Simulation summary

| Compound | Symmetry | System | Method | Remark | Result | experimental value |
|---|---|---|---|---|---|---|
| CdMnTe2 | P-3m1 | -3% [0001] uniaxial strain | DFT (LDA) | - | average vF 3.524 10⁵ m/s; spin polarisation of the electronic states near the Fermi level -9.89 %; maximum spin magnetic moment on a single atom 3.748 μ_B; ΔE vs. the undeformed cell 2.097 meV atom⁻¹; axial stress under uniaxial loading (tensile positive) -0.680 GPa | - |
| Heusler MnFe2Al | - | at the lattice parameters of VFe2Al | DFT-PBE | - | average vF 1.351 10⁵ m/s; maximum spin magnetic moment on a single atom 2.372 μ_B | - |
| BaPtGe | P-6m2 | - | WC | doubtful | average vF 3.512 10⁵ m/s | - |
| HfNbN2 | P-6m2 | at the lattice parameters of HfZrN2 | SCAN | doubtful | average vF 4.228 10⁵ m/s | - |
| NiCoO2 | R-3m | - | DFT-PBE | - | average vF 2.257 10⁵ m/s | - |
| PtNiS2 | Pmmm | -1.5% biaxial strain in the (001) plane | DFT-PBE | doubtful | average vF 2.671 10⁵ m/s | - |
| europium(II) oxide | Fm-3m | +0.5% [111] uniaxial strain | DFT (LDA) | - | average vF 1.382 10⁵ m/s; maximum spin magnetic moment on a single atom 6.667 μ_B | unstrained EuO (rock salt, Fm-3m): ordered moment = 6.9 μB (for Eu) |
| L12-ordered Au3Cu | - | uniaxially strained by +2% along [001], zero transverse strain | r2SCAN+D4 | - | average vF 9.045 10⁵ m/s; ΔE vs. the undeformed cell 3.548 meV atom⁻¹; axial stress under uniaxial loading (tensile positive) 3.625 GPa | - |